With r²SCAN+rVV10, we obtain for C14 zirconium dialuminide a cohesive energy of 5.10 eV per atom.
With r²SCAN+rVV10, we obtain for cesium chromate (Cs₂CrO₄) (space group Pnma) a cohesive energy of 4.60 eV per atom.
Calculations on Bi₆Cu₃S₁₀I (space group Pnma) with r²SCAN+rVV10 yield a cohesive energy of 3.40 eV per atom.
Calculations on rock-salt hafnium nitride with r2SCAN meta-GGA yield a cohesive energy of 7.52 eV per atom. Experiment gives it a cohesive energy of 8.03 eV per atom (NaCl type).
Calculations on rock-salt hafnium carbide (space group Fm3̄m) with r2SCAN meta-GGA yield a cohesive energy of 8.12 eV per atom. When it is measured, the cohesive energy is 8.225 eV per atom (NaCl type).
Calculations on B20 CoSi (space group P213) with r2SCAN meta-GGA yield a cohesive energy of 5.18 eV per atom.
With r2SCAN meta-GGA, we obtain for rock-salt europium sulfide a cohesive energy of 5.04 eV per atom. As measured, it has a cohesive energy of 204.8 kcal/mol, or 4.44 eV per atom (298 K).
With r2SCAN meta-GGA, we obtain for uranium diarsenide (UAs₂) (space group P4/nmm) a cohesive energy of 4.66 eV per atom.